According to ωB97M-V//r²SCAN+rVV10, GaMe3 adsorbed on Si(100)-(2×1), with one Cl on each dimer atom (coverage 0.85 per nm², reacted: split into GaC2H6Cl (with Cl from the surface, unbound) and CH3 (on Si), 1 Ga-C bond opened) (remark: not checked against measurements; other products may be lower) has an energy of reactive adsorption from the gas phase, negative for exothermic adsorption of -1.21 eV. At the ωB97M-V//r²SCAN+rVV10 level, ClF3 adsorbed on the α-cristobalite SiO2 (101) surface (4.9 single silanols nm⁻²) (coverage 0.61 per nm², reacted: split into OHF2Cl (with OH from the surface, unbound) and F (on Si), 1 Cl-F bond opened) (remark: the same calculation in r2SCAN+rVV10 missed its lab check; other products may be lower) shows an energy of reactive adsorption from the gas phase, negative for exothermic adsorption of -0.95 eV.